DFT results

DFT-HSE06 gives a substitutional Ag atom in Si (charge 0, spin 1/2, about Cs symmetry, nucleus: Si with 4 Si at 2.35 to 2.36 Å, 6.71 Å from the atom with the most spin, mean of 2 alike) (remark: not the lowest state that a search found; not HSE06's ground state; may be spin-contaminated; sensitive to the k-mesh; rough, as it's sensitive to the k-mesh; the isotropic part lacks core polarization) an isotropic ²⁹Si hyperfine coupling a of -20.0 MHz and an axial ²⁹Si hyperfine coupling b (A∥ = a + 2b) of -4.03 MHz. r2SCAN on HSE06 geometries gives a P-on-N substitution in β-Si3N4 (charge +1, spin 1/2, on the N site with 3 Si at a mean 1.73 Å, about C3h symmetry, nucleus: Si with 4 N at 1.72 to 1.73 Å, 4.38 Å from the atom with the most spin, mean of 6 alike) (remark: this charge is never the stable one; the isotropic part lacks core polarization) an isotropic ²⁹Si hyperfine coupling a of -0.70 MHz and an axial ²⁹Si hyperfine coupling b (A∥ = a + 2b) of -0.24 MHz. PBEsol on HSE06 geometries predicts that an Al-on-Si substitution in 4H-SiC (P63mc, hexagonal) (4H polytype, charge 0, spin 1/2, on the hexagonal site of Si, about C1 symmetry, nucleus: Si with 4 C at 1.86 to 1.90 Å, 1.86 Å from the atom with the most spin) (remark: the cell is far too small for this state; sensitive to the k-mesh; rough, as it's sensitive to the k-mesh; the isotropic part lacks core polarization) has an isotropic ²⁹Si hyperfine coupling a of 5.83 MHz and an axial ²⁹Si hyperfine coupling b (A∥ = a + 2b) of -1.00 MHz. DD-PBE0 on HSE06 geometries gives a Si monovacancy neighboring a H interstitial in zinc blende Si0.5Ge0.5 (an ordered alloy, charge -2, spin 1/2, about Cs symmetry, nucleus: Si with 4 Ge at 2.40 to 2.43 Å, 4.47 Å from the atom with the most spin, mean of 2 alike) (remark: rough, as it's sensitive to the k-mesh; the isotropic part lacks core polarization) an isotropic ²⁹Si hyperfine coupling a of -7.32 MHz and an axial ²⁹Si hyperfine coupling b (A∥ = a + 2b) of -1.67 MHz. PBEsol on HSE06 geometries predicts that a Mg-on-Si substitution neighboring a N-on-O substitution in α-quartz SiO2 (charge 0, spin 1/2, about C1 symmetry, nucleus: Si with 4 O at 1.60 to 1.71 Å, 2.87 Å from the atom with the most spin) (remark: the isotropic part lacks core polarization) has an isotropic ²⁹Si hyperfine coupling a of -4.29 MHz and an axial ²⁹Si hyperfine coupling b (A∥ = a + 2b) of -2.22 MHz. PBEsol on HSE06 geometries gives a vacancy of N in Si2N2O (Cmc21) (charge +2, spin 1/2, about C1 symmetry, nucleus: Si with 1 O at 1.62 Å and 3 N at 1.71 to 1.75 Å, 2.91 Å from the atom with the most spin) (remark: this charge is never the stable one; the isotropic part lacks core polarization) an isotropic ²⁹Si hyperfine coupling a of -13.2 MHz and an axial ²⁹Si hyperfine coupling b (A∥ = a + 2b) of -1.29 MHz. DFT-HSE06 predicts that a Si-on-In substitution neighboring an O self-interstitial in bixbyite In2O3 (Ia-3, cubic) (charge 0, spin 1/2, on the In site with 6 O at a mean 2.19 Å, about C1 symmetry, nucleus: Si with 4 O at 1.62 to 1.68 Å, part of the defect, 3.49 Å from the atom with the most spin) (remark: this charge is never the stable one; the isotropic part lacks core polarization) has an isotropic ²⁹Si hyperfine coupling a of -8.01 MHz and an axial ²⁹Si hyperfine coupling b (A∥ = a + 2b) of -3.62 MHz.